Relaxed structures from a DFT study of interstitial H in amorphous In-Hf-Zn oxide (In:Hf:Zn = 3:1:2)

They can include metastable forms and reference structures, such as a clean host or a free molecule. Learned potentials proposed many of the starting structures, and made any amorphous part.

A periodic cell (HHf10In30O85Zn20, charge +1), relaxed in r2SCAN:
146
Lattice="12.2257 0 0 0 12.2257 0 0 0 12.2257" pbc="T T T"
Zn 11.632 2.05 0.022
O 10.633 3.818 0.099
H 9.291 2.257 0.447
O 4.76 8.028 0.378
In 6.327 6.633 0.503
Zn 9.355 6.647 0.459
In 3.115 6.684 0.495
O 8.006 5.257 0.639
O 4.742 5.15 0.778
O 10.521 9.452 0.811
O 8.77 11.845 0.834
O 8.446 2.241 0.93
In 2.966 2.966 0.857
In 0.083 4.706 0.874
O 2.948 0.772 1.016
In 8.272 9.81 1.071
O 0.923 2.494 1.166
O 2.059 5.051 1.309
O 11.142 6.595 1.286
In 2.395 9.789 1.255
O 11.347 0.516 1.394
O 6.155 0.64 1.883
O 4.304 10.259 2.061
O 0.778 10.756 2.144
Hf 1.054 0.62 2.236
In 8.647 4.127 2.246
O 2.748 7.934 2.273
In 9.516 0.754 2.47
Zn 4.874 8.427 2.54
In 4.312 0.03 2.6
O 6.3 7.017 2.556
Zn 11.278 9.929 2.636
Zn 5.025 4.715 2.66
O 3.514 3.188 2.877
O 12.057 4.467 2.982
O 7.945 9.48 3.024
O 9.72 2.707 3.239
O 6.752 3.753 3.2
Zn 6.618 1.785 3.369
In 1.966 4.672 3.438
O 9.183 5.844 3.446
In 11.22 6.386 3.406
O 2.489 0.005 3.612
O 10.151 11.273 3.694
In 7.891 7.487 3.776
O 3.788 5.63 3.938
O 10.888 8.399 3.852
O 0.299 1.448 3.956
O 8.049 0.697 4.239
O 4.997 1.236 4.302
In 2.507 7.681 4.288
In 11.343 3.107 4.436
O 0.86 6.377 4.469
O 4.601 8.102 4.527
Hf 8.208 10.726 4.686
Zn 7.188 4.44 4.942
Zn 11.221 0.039 4.973
In 3.847 2.817 5.045
Zn 2.072 10.962 4.964
O 6.288 10.964 5.133
O 1.9 3.679 5.337
O 1.277 9.163 5.29
O 6.993 6.353 5.43
O 8.29 8.825 5.513
Zn 5.22 9.457 5.636
In 4.771 6.263 5.737
O 5.343 4.097 5.833
In 11.494 8.395 5.801
Zn 1.387 1.497 5.891
O 10.501 1.698 5.871
O 11.374 4.638 5.884
O 0.588 11.856 5.931
In 4.985 0.089 6.097
Hf 8.419 1.435 6.204
O 8.399 3.558 6.207
O 3.579 10.435 6.195
O 9.024 11.584 6.321
O 2.835 6.909 6.351
O 3.254 1.263 6.503
In 1.137 5.474 6.501
O 9.838 6.985 6.736
O 6.481 1.411 6.91
Hf 7.719 7.55 6.974
Hf 9.866 4.84 7.174
O 6.078 8.685 7.243
In 2.318 8.831 7.183
O 0.317 7.414 7.383
O 10.849 9.54 7.513
Zn 0.054 10.938 7.527
Zn 11.316 1.847 7.661
O 0.962 2.206 7.684
In 6.297 4.184 7.707
O 5.306 6.058 7.816
O 7.979 5.525 7.942
Zn 2.897 12.213 8.15
O 8.608 1.159 8.214
O 4.853 11.919 8.24
O 11.271 0.06 8.447
O 1.742 4.821 8.44
Zn 5.629 10.165 8.419
O 1.755 10.558 8.378
In 9.409 11.281 8.393
O 10.407 3.352 8.519
O 10.944 5.766 8.673
Hf 10.722 7.801 8.69
O 8.519 8.01 8.892
O 7.332 11.111 8.929
Hf 6.481 0.91 9.037
O 2.817 8.137 9.128
O 5.781 2.963 9.23
Hf 1.791 2.943 9.342
In 4.747 7.174 9.478
In 1.578 6.477 9.712
O 2.169 0.875 9.785
Zn 9.427 2.002 9.788
O 0.029 8.239 9.927
Zn 0.244 0.321 9.988
In 8.162 6.104 9.986
O 5.65 8.976 10.004
Hf 10.908 4.526 10.326
In 1.715 9.691 10.337
O 9.676 10.228 10.261
O 0.206 3.136 10.385
O 8.843 4.109 10.369
In 7.701 9.504 10.366
O 7.807 1.292 10.608
O 6.218 5.915 10.62
O 3.441 5.983 10.675
O 5.342 0.429 10.799
O 10.035 6.667 10.803
O 10.744 1.033 10.898
O 3.109 3.139 11
In 4.942 4.123 10.977
O 0.251 5.749 11.173
O 0.354 11.035 11.191
Zn 3.426 0.302 11.276
O 3.216 10.553 11.568
Zn 7.643 3.524 11.719
Zn 4.998 9.799 11.8
In 10.624 11.345 11.899
In 11.748 7.919 11.971
O 6.751 10.649 12.018
O 1.611 8.28 12.087
Hf 6.799 0.644 12.211
O 5.986 2.734 12.178
O 7.952 8.032 12.15

A periodic cell (HHf10In30O85Zn20, charge +1), relaxed in HSE06:
146
Lattice="12.2257 0 0 0 12.2257 0 0 0 12.2257" pbc="T T T"
O 10.656 3.789 0.08
O 4.748 8.008 0.353
In 6.329 6.642 0.506
Zn 9.344 6.634 0.459
In 3.111 6.677 0.506
H 9.39 2.51 0.559
O 7.998 5.258 0.696
O 4.753 5.158 0.784
O 10.518 9.455 0.788
O 8.768 11.857 0.831
In 2.925 2.962 0.862
In 0.07 4.703 0.881
O 2.938 0.779 1.014
O 8.522 2.317 0.962
In 8.276 9.819 1.062
O 0.91 2.49 1.174
In 2.385 9.778 1.242
O 2.045 5.052 1.315
O 11.147 6.592 1.274
O 11.353 0.508 1.382
O 6.137 0.64 1.867
O 4.287 10.266 2.034
O 0.786 10.755 2.123
Hf 1.051 0.613 2.24
In 8.592 4.153 2.338
O 2.75 7.934 2.274
In 9.529 0.783 2.442
O 6.309 7.078 2.538
Zn 4.853 8.436 2.539
In 4.301 0.029 2.583
Zn 11.27 9.946 2.616
Zn 4.995 4.686 2.659
O 3.492 3.191 2.872
O 12.055 4.48 2.988
O 7.986 9.488 3.012
O 9.725 2.723 3.253
O 6.719 3.75 3.257
Zn 6.607 1.762 3.369
In 1.96 4.675 3.444
O 9.189 5.892 3.442
In 11.225 6.402 3.383
O 2.49 12.213 3.598
O 10.153 11.301 3.676
In 7.875 7.503 3.777
O 3.784 5.623 3.947
O 10.945 8.406 3.851
O 0.302 1.461 3.954
O 8.058 0.705 4.233
O 4.976 1.239 4.295
In 2.498 7.672 4.285
In 11.342 3.112 4.438
O 0.856 6.374 4.465
O 4.574 8.106 4.534
Hf 8.217 10.74 4.668
Zn 11.228 0.053 4.965
Zn 7.136 4.426 5.016
Zn 2.094 10.963 4.982
In 3.843 2.817 5.05
O 6.291 10.972 5.107
O 1.917 3.69 5.335
O 1.305 9.152 5.309
O 6.96 6.361 5.432
O 8.284 8.82 5.487
Zn 5.231 9.461 5.626
In 4.751 6.277 5.741
In 11.531 8.388 5.788
Zn 1.392 1.486 5.9
O 10.514 1.694 5.874
O 5.306 4.104 5.89
O 11.388 4.612 5.909
O 0.594 11.847 5.92
In 5.006 0.096 6.089
Hf 8.434 1.436 6.2
O 8.439 3.549 6.171
O 3.595 10.43 6.215
O 2.819 6.905 6.346
O 9.02 11.578 6.316
O 3.266 1.253 6.485
In 1.135 5.466 6.503
O 9.82 6.961 6.728
O 6.497 1.398 6.902
Hf 7.73 7.551 6.959
Hf 9.854 4.825 7.168
O 6.101 8.695 7.225
In 2.347 8.824 7.185
O 0.296 7.384 7.363
O 10.86 9.518 7.482
Zn 0.059 10.924 7.512
Zn 11.324 1.85 7.668
O 0.973 2.204 7.69
In 6.208 4.246 7.777
O 5.247 6.096 7.838
O 7.943 5.507 7.933
Zn 2.914 12.194 8.146
O 8.61 1.154 8.212
O 4.87 11.919 8.227
O 11.27 0.044 8.422
O 1.739 4.822 8.445
Zn 5.651 10.161 8.412
O 1.757 10.536 8.376
In 9.406 11.291 8.386
O 10.399 3.346 8.528
O 10.915 5.756 8.671
Hf 10.731 7.784 8.656
O 8.526 7.996 8.887
O 7.338 11.11 8.93
Hf 6.489 0.908 9.025
O 2.804 8.119 9.131
O 5.75 2.959 9.238
Hf 1.801 2.94 9.344
In 4.736 7.175 9.529
In 1.583 6.459 9.727
O 2.179 0.874 9.776
Zn 9.427 1.989 9.798
O 0.024 8.211 9.919
Zn 0.251 0.291 9.962
In 8.169 6.1 9.968
O 5.661 8.967 9.997
O 9.656 10.248 10.248
Hf 10.911 4.524 10.323
In 1.703 9.669 10.333
O 0.215 3.131 10.373
O 8.848 4.126 10.377
In 7.705 9.502 10.363
O 7.801 1.289 10.6
O 6.231 5.894 10.625
O 3.432 5.987 10.697
O 5.346 0.42 10.8
O 10.028 6.652 10.814
O 10.767 1.007 10.873
O 3.117 3.145 11.02
In 4.956 4.101 11.02
O 0.25 5.734 11.173
O 0.337 11.005 11.162
Zn 3.424 0.285 11.274
O 3.202 10.533 11.558
Zn 7.682 3.541 11.76
Zn 4.998 9.791 11.801
In 10.619 11.343 11.881
In 11.736 7.908 11.955
O 6.76 10.64 12.012
O 7.949 8.039 12.149
O 1.592 8.271 12.092
Hf 6.798 0.644 12.197
Zn 11.649 2.028 12.219
O 6.023 2.728 12.181

A periodic cell (HHf10In30O85Zn20, charge +1), relaxed in r2SCAN:
146
Lattice="12.2257 0 0 0 12.2257 0 0 0 12.2257" pbc="T T T"
O 10.595 4.033 0.086
Zn 10.579 2.121 0.318
In 6.349 6.609 0.442
O 4.788 7.992 0.413
Zn 9.402 6.545 0.459
In 3.09 6.715 0.473
O 7.991 5.223 0.616
O 0.94 2.583 0.808
In 0.126 4.748 0.822
O 4.703 5.022 0.794
O 10.551 9.477 0.805
O 8.824 11.799 0.831
In 3.127 3.105 0.887
O 2.989 0.846 0.963
O 8.608 2.199 0.997
In 8.32 9.768 1.065
O 11.189 6.634 1.267
In 2.356 9.859 1.25
O 2.078 5.103 1.354
O 11.347 0.714 1.491
O 6.186 0.574 1.882
O 4.311 10.253 1.995
O 0.736 10.887 2.07
Hf 1.121 0.758 2.234
In 8.663 4.052 2.226
O 2.729 7.96 2.281
In 9.45 0.764 2.516
O 6.239 6.862 2.548
Zn 4.83 8.41 2.503
In 4.311 0.036 2.559
Zn 11.293 9.972 2.635
Zn 5.317 5.021 2.667
O 2.77 2.758 2.915
O 11.992 4.423 2.921
O 7.881 9.411 3.003
O 6.777 3.752 3.217
Zn 6.621 1.786 3.323
O 9.629 2.699 3.424
O 9.177 5.854 3.353
In 11.212 6.382 3.375
In 1.88 4.637 3.454
O 2.486 12.133 3.543
O 10.125 11.256 3.703
In 7.858 7.435 3.764
O 10.908 8.404 3.831
O 0.324 1.48 3.975
O 3.911 5.127 4.001
O 7.998 0.649 4.24
O 4.964 1.317 4.234
In 2.412 7.793 4.294
O 0.887 6.358 4.388
In 11.331 3.114 4.466
O 4.56 7.978 4.466
Hf 8.156 10.697 4.673
Zn 11.256 0.041 4.92
In 3.81 2.92 4.942
Zn 7.188 4.373 4.984
Zn 2.049 11.001 4.986
O 6.214 10.928 5.064
O 1.189 9.204 5.298
O 1.822 3.719 5.414
O 6.977 6.317 5.418
O 8.252 8.793 5.497
Zn 5.171 9.393 5.573
In 4.733 6.176 5.732
O 11.327 4.715 5.833
In 11.394 8.428 5.813
Zn 1.399 1.564 5.887
O 10.522 1.659 5.89
O 5.382 4.034 5.912
In 4.98 0.119 6.039
O 0.586 11.901 5.952
O 3.553 10.369 6.136
Hf 8.432 1.408 6.182
O 8.407 3.539 6.259
O 2.812 6.91 6.283
O 8.962 11.539 6.313
O 3.261 1.275 6.448
In 1.105 5.501 6.499
O 9.812 7.016 6.756
O 6.506 1.35 6.89
Hf 7.668 7.534 6.979
Hf 9.861 4.845 7.179
O 6.041 8.695 7.211
In 2.28 8.852 7.171
O 0.302 7.438 7.354
O 10.834 9.571 7.536
Zn 0.058 10.986 7.558
Zn 11.36 1.821 7.656
O 1.002 2.202 7.721
In 6.334 4.182 7.74
O 5.337 6.079 7.804
O 7.989 5.534 7.955
Zn 2.896 0.054 8.143
O 8.625 1.133 8.192
O 4.844 11.913 8.201
O 1.756 4.863 8.431
Zn 5.603 10.158 8.41
O 1.772 10.601 8.364
In 9.417 11.263 8.383
O 11.272 0.074 8.513
O 10.463 3.355 8.484
O 10.958 5.784 8.659
Hf 10.692 7.817 8.711
O 8.481 8.003 8.896
O 7.333 11.081 8.92
Hf 6.509 0.862 9.025
O 2.82 8.172 9.089
O 5.83 2.92 9.226
Hf 1.851 2.992 9.338
In 4.733 7.176 9.466
Zn 9.46 1.988 9.73
In 1.578 6.527 9.688
O 2.209 0.921 9.807
O 0.036 8.272 9.908
In 8.178 6.081 10.009
O 5.638 8.969 10.013
Zn 0.257 0.451 10.064
O 8.883 4.089 10.323
Hf 10.961 4.528 10.288
In 1.725 9.742 10.321
O 9.685 10.197 10.254
O 0.265 3.165 10.382
In 7.695 9.492 10.366
O 7.857 1.26 10.588
O 6.208 5.879 10.598
O 3.412 6.062 10.689
O 5.402 0.411 10.802
O 10.051 6.701 10.777
O 10.748 1.084 10.931
O 3.188 3.193 10.998
In 5.091 4.021 10.977
O 0.274 5.784 11.146
O 0.368 11.086 11.181
Zn 3.48 0.331 11.276
O 3.231 10.57 11.561
Zn 7.854 3.379 11.773
Zn 5.004 9.806 11.84
In 10.644 11.355 11.871
In 11.745 7.96 11.952
O 6.784 10.613 12.028
H 0.785 2.381 12.092
O 1.607 8.335 12.091
Hf 6.883 0.625 12.224
O 6.109 2.684 12.213
O 7.975 7.982 12.158

A periodic cell (HHf10In30O85Zn20, charge +1), relaxed in HSE06:
146
Lattice="12.2257 0 0 0 12.2257 0 0 0 12.2257" pbc="T T T"
O 10.61 4.029 0.076
Zn 10.607 2.116 0.339
Zn 9.391 6.538 0.445
In 6.346 6.6 0.439
O 4.785 7.974 0.42
In 3.071 6.735 0.484
O 7.989 5.217 0.654
O 0.944 2.62 0.787
In 0.115 4.768 0.832
O 4.693 4.985 0.792
O 10.55 9.478 0.782
O 8.853 11.792 0.83
In 3.098 3.148 0.88
O 2.992 0.878 0.965
O 8.633 2.204 1.025
In 8.322 9.77 1.058
In 2.342 9.874 1.246
O 11.185 6.643 1.256
O 2.061 5.136 1.371
O 11.373 0.784 1.573
O 6.173 0.563 1.868
O 4.294 10.266 1.975
O 0.75 10.92 2.058
Hf 1.139 0.799 2.258
In 8.653 4.058 2.268
O 2.714 7.981 2.287
In 4.301 0.044 2.542
In 9.462 0.771 2.518
O 6.231 6.86 2.536
Zn 4.806 8.415 2.5
Zn 11.3 9.998 2.614
Zn 5.319 5.016 2.665
O 2.746 2.774 2.901
O 11.986 4.443 2.93
O 7.892 9.402 2.988
O 6.779 3.75 3.24
Zn 6.615 1.775 3.309
O 9.184 5.885 3.347
O 9.631 2.707 3.438
In 11.215 6.406 3.355
In 1.875 4.642 3.466
O 2.495 12.137 3.547
O 10.129 11.266 3.699
In 7.834 7.43 3.753
O 10.965 8.417 3.834
O 0.356 1.516 4.022
O 3.917 5.114 4.006
O 8.004 0.648 4.231
O 4.954 1.328 4.224
In 2.4 7.79 4.294
O 0.881 6.358 4.386
In 11.324 3.122 4.468
O 4.541 7.976 4.466
Hf 8.159 10.699 4.655
Zn 11.267 0.053 4.921
In 3.811 2.926 4.939
Zn 7.164 4.366 5.02
Zn 2.066 11.01 5.007
O 6.217 10.931 5.059
O 1.211 9.197 5.316
O 1.861 3.749 5.424
O 6.95 6.324 5.418
O 8.255 8.784 5.463
Zn 5.175 9.391 5.57
In 4.713 6.178 5.737
In 11.423 8.425 5.809
Zn 1.41 1.559 5.89
O 10.525 1.652 5.892
O 5.369 4.038 5.935
O 11.344 4.678 5.87
In 4.999 0.132 6.031
O 0.586 11.886 5.957
Hf 8.442 1.405 6.178
O 8.433 3.528 6.236
O 3.564 10.358 6.154
O 2.799 6.914 6.275
O 8.956 11.528 6.301
O 3.275 1.265 6.435
In 1.108 5.5 6.504
O 9.807 6.998 6.746
O 6.518 1.34 6.884
Hf 7.696 7.537 6.954
Hf 9.851 4.825 7.18
O 6.056 8.673 7.196
In 2.298 8.854 7.171
O 0.282 7.418 7.345
O 10.835 9.557 7.519
Zn 0.058 10.985 7.569
Zn 11.371 1.819 7.655
O 1.013 2.203 7.722
In 6.264 4.216 7.775
O 5.232 6.053 7.831
O 7.95 5.524 7.936
Zn 2.914 0.042 8.145
O 8.626 1.114 8.184
O 4.862 11.905 8.189
O 1.737 4.872 8.443
Zn 5.619 10.14 8.396
O 1.773 10.589 8.371
In 9.411 11.254 8.361
O 11.26 0.068 8.519
O 10.456 3.341 8.496
O 10.927 5.773 8.661
Hf 10.695 7.801 8.693
O 8.481 7.987 8.886
O 7.338 11.063 8.913
Hf 6.521 0.849 9.016
O 2.804 8.167 9.083
O 5.834 2.91 9.227
Hf 1.855 2.996 9.338
In 4.711 7.168 9.493
Zn 9.47 1.959 9.729
In 1.569 6.528 9.695
O 2.218 0.929 9.805
O 0.029 8.254 9.907
In 8.175 6.075 9.983
O 5.638 8.949 10.008
Zn 0.263 0.447 10.07
O 9.663 10.191 10.225
O 8.888 4.107 10.323
Hf 10.965 4.525 10.29
In 1.718 9.733 10.321
O 0.271 3.154 10.378
In 7.687 9.48 10.358
O 7.87 1.229 10.576
O 6.212 5.854 10.606
O 3.377 6.108 10.717
O 5.411 0.412 10.805
O 10.036 6.701 10.774
O 10.755 1.068 10.956
O 3.209 3.217 10.993
In 5.13 3.974 10.999
O 0.269 5.778 11.145
O 0.342 11.061 11.155
Zn 3.482 0.331 11.284
O 3.22 10.564 11.556
Zn 7.913 3.394 11.806
Zn 5.002 9.797 11.845
In 10.616 11.326 11.811
In 11.737 7.958 11.942
O 6.799 10.6 12.019
H 0.782 2.439 12.07
O 1.586 8.351 12.102
Hf 6.892 0.628 12.215
O 6.168 2.672 12.206
O 7.962 7.982 12.163

A periodic cell (HHf10In30O85Zn20, charge -1), relaxed in r2SCAN:
146
Lattice="12.2257 0 0 0 12.2257 0 0 0 12.2257" pbc="T T T"
Zn 11.451 2.092 0.002
Hf 6.936 0.679 0.097
O 10.597 3.888 0.102
In 6.35 6.607 0.513
Zn 9.367 6.59 0.514
In 3.146 6.662 0.532
O 4.798 8.063 0.476
O 8.022 5.22 0.688
O 4.76 5.135 0.765
O 10.514 9.443 0.769
O 8.785 11.806 0.823
In 2.913 2.99 0.889
In 0.065 4.713 0.904
O 2.943 0.808 0.991
O 11.332 0.427 1.125
In 8.282 9.802 1.097
O 8.381 2.119 1.186
O 0.856 2.501 1.165
O 2.049 5.042 1.343
O 11.148 6.616 1.34
In 2.397 9.744 1.261
O 6.057 0.506 1.891
Hf 0.932 0.577 2.139
O 0.759 10.709 2.101
In 8.613 4.035 2.31
O 2.702 7.882 2.277
O 4.158 10.248 2.292
In 9.665 0.873 2.418
In 4.199 0.061 2.63
O 6.215 6.853 2.593
Zn 4.865 8.409 2.559
Zn 11.244 9.919 2.6
Zn 5.037 4.787 2.694
O 3.611 3.261 2.854
O 12.032 4.483 2.999
O 7.781 9.426 3.018
O 6.704 3.729 3.238
Zn 6.606 1.739 3.291
O 9.705 2.772 3.457
In 1.919 4.631 3.487
O 9.134 5.857 3.459
In 11.176 6.357 3.462
O 2.339 0.143 3.603
O 11.888 1.111 3.565
O 10.037 11.213 3.574
In 7.796 7.442 3.785
O 10.91 8.401 3.85
O 3.689 5.643 3.996
O 8.01 0.688 4.27
O 4.959 1.219 4.311
In 2.516 7.675 4.308
In 11.52 3.005 4.46
O 0.848 6.383 4.527
O 4.638 8.062 4.525
Hf 8.203 10.729 4.633
O 1.529 2.898 4.736
Zn 2.039 11.002 4.882
In 3.746 2.788 5.01
Zn 7.155 4.413 4.954
Zn 11.073 12.182 5.007
O 6.328 10.958 5.249
O 1.294 9.212 5.295
O 6.944 6.324 5.473
O 8.26 8.821 5.494
Zn 5.232 9.446 5.604
O 5.31 4.044 5.808
In 4.706 6.201 5.81
In 11.547 8.382 5.783
O 10.539 1.72 5.938
O 11.432 4.621 5.925
O 0.558 11.908 5.878
In 5.026 0.123 6.13
Zn 1.435 1.424 6.074
O 3.607 10.515 6.094
Hf 8.459 1.457 6.162
H 2.575 4.492 6.165
O 9.154 11.572 6.234
O 8.368 3.567 6.255
O 2.879 7.108 6.404
O 3.328 1.316 6.619
In 1.181 5.583 6.631
O 9.834 6.982 6.694
O 6.527 1.421 6.947
Hf 7.747 7.535 6.956
Hf 9.895 4.842 7.152
O 6.029 8.587 7.247
In 2.441 8.994 7.176
O 0.285 7.426 7.407
O 10.884 9.554 7.473
Zn 0.112 10.943 7.486
Zn 11.363 1.855 7.7
In 6.307 4.094 7.673
O 1.016 2.242 7.808
O 7.949 5.525 7.939
O 5.16 5.88 7.876
O 8.67 1.119 8.179
Zn 2.984 0.093 8.263
In 9.461 11.285 8.339
O 4.903 11.869 8.276
O 11.339 0.039 8.417
Zn 5.692 10.115 8.397
O 1.814 10.658 8.379
O 10.474 3.386 8.518
O 1.617 4.905 8.646
O 10.86 5.816 8.691
Hf 10.719 7.852 8.689
O 8.525 7.994 8.88
O 7.391 11.052 8.892
Hf 6.536 0.872 9.097
O 2.845 8.23 9.132
O 5.859 2.916 9.256
Hf 1.818 3.031 9.457
In 4.747 7.14 9.46
Zn 9.437 2.027 9.745
In 1.578 6.605 9.82
O 2.228 0.931 9.879
O 0.02 8.262 9.939
Zn 0.297 0.362 9.985
In 8.173 6.05 9.981
O 5.69 8.926 10
O 9.741 10.146 10.174
Hf 10.936 4.564 10.331
In 1.752 9.736 10.342
O 8.88 4.069 10.355
In 7.746 9.479 10.374
O 0.232 3.173 10.503
O 7.896 1.198 10.606
O 6.226 5.904 10.632
O 3.42 6.095 10.726
O 5.423 0.451 10.845
O 10.775 1.032 10.771
O 10.008 6.649 10.85
O 3.202 3.212 11.044
In 5.122 4.03 11.041
O 0.37 11.038 11.148
O 0.226 5.807 11.233
Zn 3.525 0.321 11.334
O 3.267 10.552 11.608
Zn 5.043 9.772 11.751
In 10.598 11.335 11.797
Zn 7.987 3.372 11.895
In 11.736 7.915 11.994
O 6.786 10.613 11.998
O 1.617 8.281 12.064
O 6.184 2.716 12.205
O 7.963 8.004 12.199

A periodic cell (HHf10In30O85Zn20, charge -1), relaxed in HSE06:
146
Lattice="12.2257 0 0 0 12.2257 0 0 0 12.2257" pbc="T T T"
Zn 11.465 2.092 0
Hf 6.938 0.675 0.093
O 10.613 3.885 0.105
In 6.353 6.609 0.515
Zn 9.359 6.568 0.522
In 3.142 6.657 0.541
O 4.79 8.043 0.462
O 8.013 5.207 0.729
O 4.769 5.146 0.766
O 10.517 9.442 0.751
O 8.79 11.8 0.817
In 2.89 2.988 0.892
In 0.061 4.722 0.913
O 2.943 0.816 0.988
O 11.332 0.428 1.134
In 8.288 9.798 1.086
O 8.359 2.113 1.221
O 0.856 2.499 1.168
In 2.387 9.733 1.249
O 2.044 5.043 1.349
O 11.153 6.621 1.333
O 6.046 0.493 1.878
Hf 0.94 0.575 2.138
O 0.767 10.711 2.084
O 4.152 10.246 2.246
O 2.699 7.882 2.278
In 9.665 0.874 2.408
In 8.592 4.039 2.356
In 4.2 0.046 2.611
O 6.229 6.892 2.582
Zn 4.848 8.405 2.552
Zn 11.242 9.928 2.584
Zn 5.028 4.771 2.688
O 3.602 3.265 2.845
O 12.049 4.503 3.008
O 7.844 9.424 3.011
Zn 6.614 1.716 3.278
O 6.695 3.724 3.27
O 9.745 2.774 3.418
O 9.145 5.884 3.445
In 11.181 6.377 3.444
In 1.923 4.644 3.496
O 2.356 0.13 3.586
O 11.929 1.136 3.572
O 10.054 11.237 3.58
In 7.794 7.444 3.789
O 10.948 8.411 3.857
O 3.69 5.64 4.001
O 8.029 0.695 4.273
O 4.96 1.204 4.297
In 2.508 7.679 4.309
In 11.525 3.019 4.454
O 0.839 6.406 4.521
O 4.614 8.07 4.522
Hf 8.22 10.73 4.632
O 1.559 2.922 4.746
Zn 2.06 11.025 4.908
In 3.755 2.763 4.984
Zn 7.109 4.397 5.002
Zn 11.099 12.21 4.995
O 6.337 10.967 5.211
O 1.326 9.222 5.318
O 6.913 6.323 5.472
O 8.24 8.805 5.481
Zn 5.259 9.447 5.585
O 5.266 4.044 5.849
In 4.681 6.215 5.812
In 11.599 8.393 5.768
O 10.547 1.721 5.931
O 11.428 4.604 5.937
O 0.573 11.921 5.886
In 5.048 0.122 6.124
Zn 1.444 1.446 6.084
O 3.638 10.523 6.099
Hf 8.466 1.45 6.172
O 8.384 3.556 6.233
H 2.546 4.539 6.157
O 9.14 11.564 6.248
O 2.87 7.13 6.401
O 3.343 1.308 6.596
In 1.162 5.582 6.633
O 9.798 6.956 6.701
O 6.538 1.401 6.946
Hf 7.735 7.523 6.954
Hf 9.879 4.826 7.149
O 6.037 8.607 7.234
In 2.502 9.016 7.175
O 0.24 7.381 7.38
O 10.9 9.54 7.447
Zn 0.116 10.945 7.487
Zn 11.366 1.862 7.699
In 6.239 4.138 7.716
O 1.024 2.246 7.821
O 7.917 5.502 7.942
O 5.141 5.929 7.882
O 8.669 1.114 8.187
Zn 2.996 0.097 8.26
In 9.458 11.293 8.346
O 4.912 11.873 8.268
O 11.333 0.037 8.41
Zn 5.708 10.117 8.402
O 1.823 10.648 8.375
O 10.462 3.38 8.527
Hf 10.717 7.83 8.643
O 1.616 4.912 8.656
O 10.827 5.802 8.696
O 8.523 7.979 8.882
O 7.393 11.054 8.902
Hf 6.539 0.868 9.095
O 2.831 8.225 9.129
O 5.834 2.918 9.256
Hf 1.821 3.041 9.467
In 4.733 7.142 9.497
Zn 9.437 2.022 9.754
In 1.57 6.602 9.829
O 2.236 0.941 9.875
O 0.005 8.236 9.923
Zn 0.298 0.356 9.976
In 8.174 6.038 9.973
O 5.696 8.915 9.997
O 9.717 10.175 10.175
Hf 10.93 4.565 10.34
In 1.739 9.723 10.336
O 8.879 4.069 10.372
In 7.747 9.476 10.373
O 0.233 3.175 10.502
O 7.889 1.204 10.606
O 6.231 5.885 10.636
O 3.399 6.12 10.742
O 5.428 0.443 10.846
O 10.783 1.026 10.777
O 9.992 6.62 10.867
O 3.206 3.232 11.061
In 5.134 4.011 11.068
O 0.356 11.022 11.12
O 0.222 5.804 11.238
Zn 3.525 0.306 11.333
O 3.254 10.535 11.596
Zn 5.041 9.762 11.756
In 10.602 11.338 11.795
Zn 8.005 3.376 11.929
In 11.721 7.906 11.974
O 6.796 10.595 11.995
O 1.592 8.284 12.064
O 6.196 2.708 12.206
O 7.961 8 12.202
